## 4H-SiC, complex formed by a Mg atom occupying a Si lattice site and a Ti atom occupying a Si lattice site (Mg_{Si}–Ti_{Si}), on two quasi-cubic Si lattice sites, total spin moment 1 μB in the -1 charge state and 0 μB in the -2 charge state
HSE06 results
remark: from an extrapolated curve; such barriers missed their lab check, and real ones can be far lower
classical activation energy for hole capture at charge -2, from the CC diagram: 0.63 eV

## m-ZrO₂, Cd atom occupying a Zr lattice site (Cd_{Zr}), μ_tot(q = 0) = 0 μB, μ_tot(q = -1) = 1 μB
DD-r2SCAN results
remark: a lower electronic state was found; one charge is never the lowest (negative U); one vibration describes it poorly; the host also self-traps holes; such barriers missed their lab check, and real ones can be far lower
classical activation energy for hole capture at charge -1, from the CC diagram: 0.24 eV

## baddeleyite-type HfO₂, complex formed by a Nb atom occupying a Hf lattice site and a H interstitial defect (Nb_{Hf}–Hᵢ), N↑ − N↓ equivalent to 1 μB at q = +1 and 0 μB at q = 0, higher-lying local minimum at q = +1
HSE06 results
remark: a lower electronic state was found; one vibration describes it poorly; such barriers missed their lab check, and real ones can be far lower
classical electron capture barrier at charge +1 from the configuration coordinate diagram: 0.03 eV
non-radiative electron-capture barrier by Marcus theory, starting from charge state +1: 0.02 eV

## ordered Hf₀.₅Zr₀.₅O₂ (#7), Hf vacancy defect (Vac_{Hf}), μ_tot(q = -1) = 1 μB, μ_tot(q = -2) = 0 μB
r2SCAN results
remark: the host also self-traps holes; from an extrapolated curve; such barriers missed their lab check, and real ones can be far lower
classical activation energy for hole capture at charge -2, from the CC diagram: 0.01 eV

## alpha-Al2O3 (R-3c), Ga on Al's site next to interstitial H, net spin 1 μB at charge -2 and 0 μB at charge -3, in a metastable form at charge -2
HSE06 results
remark: it has rearranged away from the named sites; the pair isn't bound at some charges; such barriers missed their lab check, and real ones can be far lower
classical electron capture barrier at charge -2 from the configuration coordinate diagram: 0.11 eV
non-radiative electron-capture barrier by Marcus theory, starting from charge state -2: 0.10 eV